Calculated properties

HSE06 (partly with r2SCAN force constants) + T-matrix and Boltzmann transport run on zincblende indium(III) phosphide (F-43m), C_In defect, charge state -1, off-center C, free-carrier scattering neglected, defect concentration 1×10²⁰ cm⁻³, 300 K, RTA (remark: the same calculation in r2SCAN missed its lab check on dopants that give free carriers; the defect's scattering is probably a little low; rough, as its electronic state depends on the k-points) finished: phonon frequency at 50% thermal conductivity accumulation = 0.90 THz, MFP below which phonons contribute 50% of the lattice thermal conductivity = 710 nm
HSE06 (partly with r2SCAN force constants) + T-matrix and Boltzmann transport run on beta-gallia (C2/m), Si_i defect, +4 charge state, 1 × 10²⁰ defects per cm³, at 300 K within the relaxation time approximation, excluding scattering by free carriers (remark: the same calculation in r2SCAN missed its lab check on dopants that give free carriers; the defect's scattering is probably a little low; rough, as a distortion around the defect is nearly unstable) finished: phonon frequency at 50% thermal conductivity accumulation = 2.2 THz, MFP below which phonons contribute 50% of the lattice thermal conductivity = 27 nm
r2SCAN + T-matrix and Boltzmann transport run on c-boron nitride, La_B defect, +2 charge state, 1 × 10²⁰ defects per cm³, at 300 K within the relaxation time approximation, excluding scattering by free carriers (remark: this method missed its lab check on dopants that give free carriers; the defect's scattering is probably a little low) finished: phonon frequency at 50% thermal conductivity accumulation = 12 THz, MFP below which phonons contribute 50% of the lattice thermal conductivity = 80 nm
PBEsol (partly with r2SCAN force constants) + T-matrix and Boltzmann transport run on wurtzite AlN (P63mc), Pt on Al's site, charge +1, 2 unpaired electrons, no free-carrier scattering, 1e20 defects/cm³, 300 K, relaxation-time approximation (remark: the same calculation in r2SCAN missed its lab check on dopants that give free carriers; the defect's scattering is probably a little low; leaves out scattering by the defect's spin or reorientation) finished: phonon frequency at 50% thermal conductivity accumulation = 6.6 THz, MFP below which phonons contribute 50% of the lattice thermal conductivity = 53 nm
HSE06 (partly with r2SCAN force constants) + T-matrix and Boltzmann transport run on zinc-blende ZnSe (F-43m), C on Zn's site, neutral, 1e20 defects/cm³, 300 K, relaxation-time approximation (remark: the same calculation in r2SCAN missed its lab check; from a small supercell, whose images affect the defect strongly) finished: phonon frequency at 50% thermal conductivity accumulation = 1.8 THz, MFP below which phonons contribute 50% of the lattice thermal conductivity = 42 nm
PBEsol (partly with r2SCAN force constants) + T-matrix and Boltzmann transport run on zincblende aluminium phosphide (F-43m), Mg_i defect, +2 charge state, 1 × 10²⁰ defects per cm³, at 300 K within the relaxation time approximation, excluding scattering by free carriers (remark: the same calculation in r2SCAN missed its lab check on dopants that give free carriers; the defect's scattering is probably a little low) finished: phonon frequency at 50% thermal conductivity accumulation = 2.1 THz, MFP below which phonons contribute 50% of the lattice thermal conductivity = 420 nm
PBEsol (partly with r2SCAN force constants) + T-matrix and Boltzmann transport run on 4H-silicon carbide, Ca_C defect, 4H crystal, +2 charged defects at 1E20 cm^-3, Ca relaxes away from the C h-site, no scattering by free electrons or holes, at 300 K within the RTA (remark: the same calculation in r2SCAN missed its lab check on dopants that give free carriers; the defect's scattering is probably a little low; may not be converged in the phonon mesh; rough, as its electronic state depends on the k-points) finished: phonon frequency at 50% thermal conductivity accumulation = 2.2 THz, MFP below which phonons contribute 50% of the lattice thermal conductivity = 1700 nm
PBEsol (partly with r2SCAN force constants) + T-matrix and Boltzmann transport run on zinc-blende GeSi (F-43m), W on Ge's site, ordered model, charge -2, no free-carrier scattering, 1e20 defects/cm³, 300 K, relaxation-time approximation (remark: the same calculation in r2SCAN missed its lab check on dopants that give free carriers; from a small supercell, whose images affect the defect strongly; the real, disordered material conducts heat much less well) finished: phonon frequency at 50% thermal conductivity accumulation = 1.2 THz, MFP below which phonons contribute 50% of the lattice thermal conductivity = 810 nm